Calculations on the (001) face of Ag1 Ti2 (#139) (t$_{film}$ = 11.9 Å) with LDA yield a density of states within about 0.2 eV of the Fermi level of 1.590 states/eV per atom.

With PBEsol, we obtain for the (010) face of Hf1 N2 Ti1 (#12) (t$_{film}$ = 13.9 Å) a density of states within about 0.2 eV of the Fermi level of 0.413 states/eV per atom.

Calculations on a two-dimensional structure of Sn1 Ta1 Te4 (#10) (N = 2 layers) with PBE+D3(BJ) (remark: doubtful: the k-mesh, or the interpolation on it, may be too coarse) yield a density of states within about 0.2 eV of the Fermi level of 0.308 states/eV per atom.

Calculations on the (11$\bar{2}$0) face of Bi1 In2 (#187) (t$_{film}$ = 5.4 Å) with LDA yield a density of states within about 0.2 eV of the Fermi level of 0.456 states/eV per atom.

With PBE, we obtain for ζ′-Ag$_{2}$Ga (remark: doubtful) a density of states within about 0.2 eV of the Fermi level of 0.296 states/eV per atom.

Calculations on the (111) surface of Rb2SbCl6 (Fm-3m) (11.7 Å film) with r2SCAN yield a density of states within about 0.2 eV of the Fermi level of 0.396 states/eV per atom.

Calculations on the (110) face of fluorite-type Al$_{2}$Cu (#225) (t$_{film}$ = 10.1 Å) with PBEsol yield a density of states within about 0.2 eV of the Fermi level of 0.337 states/eV per atom.

With PBEsol, we obtain for the (100) face of Ni1 Pd1 Si2 (#31) (t$_{film}$ = 5.1 Å) a density of states within about 0.2 eV of the Fermi level of 0.387 states/eV per atom.